HSE06@PBE run on HfSiO4 (hafnium(IV) silicate) [Cmmm], (010) surface plane, 13.1 Å film finished: CBM depth below vacuum = 5.0 eV
PBE0@PBE run on HgZnS2 [Cm], under +0.5% of biaxial strain in the (10-10) plane (on the ordered crystal's own axes) finished: computed largest gap near E_F = 2.095 eV, computed E_LUMO − E_HOMO = 2.095 eV